First-principles data

Formula & Space group & System & Functional & Remark & Result \\
\hline
ordered Hf0.8Zr0.2S1.6Te0.4 & #12 & - & rVV10 & - & electronic density of states near the Fermi level (within about 0.4 eV) 0.205 states/eV per atom \\
ordered CdS0.5Te0.5 & #122 & - & mBJ & - & mh* (harmonic average over directions) 0.459 m_0 \\
NbAu2 & #191 & Co replacing Au (CoAu), 1 in 18 & GGA-PBEsol & - & electronic density of states near the Fermi level (within about 0.4 eV) 0.381 states/eV per atom \\
2H-MoS2 & - & Li replacing Mo (LiMo), 1 in 8 & LDA & doubtful & substitution energy E_sub 4.61 eV \\
TiIrCoAl (1 1 0) surface & #99 & 8.5 Å film & GGA-PBEsol & - & E_vac − EF 4.70 eV \\
La2Ni4AlP3 & #115 & Zn replacing Al (ZnAl), 1 in 4 & PET-MAD-S 1.6 (machine-learned potential) & - & substitution energy E_sub 0.50 eV \\
In6GaPAs6 & #44 & Mg replacing In (MgIn) (site 4 of 6), 1 in 12 & MACE-MPA-0 (machine-learned potential) & - & substitution energy E_sub -0.42 eV \\
ScPdNiGa (1 1 0) surface & #216 & 8.7 Å film & HSE06 & - & electronic density of states near the Fermi level (within about 0.2 eV) 0.437 states/eV per atom \\
DyCo2Si2 & #139 & - & HSE06 & - & net magnetization 1.01 μB per atom \\
YRhPO (1 0 0) surface & #129 & 3.9 Å film & MACE-MPA-0 (machine-learned potential) & - & surface energy σ 1.01 J/m² \\
Sc2Te3 (0 1 0) surface & #11 & 4.1 Å film & MS1 & - & conduction band minimum below the vacuum level 4.16 eV \\
TaH2 & #225 & - & GGA-PBEsol & - & E_form -0.21 eV per atom \\